Calculated properties

## melt-quenched amorphous Ge0.33Si0.14Te0.392Se0.138
r2SCAN+D3 results
remark: a learned potential made the glass
theoretical bandgap without tail states: 1.24 eV

## melt-quenched amorphous yttrium silicon aluminum oxynitride (Si/(Y+Si+Al) = 0.38, Al/(Y+Si+Al) = 0.07, N/(N+O) = 0.11)
r2SCAN meta-GGA results
remark: a learned potential made the glass
static relative permittivity: 12.9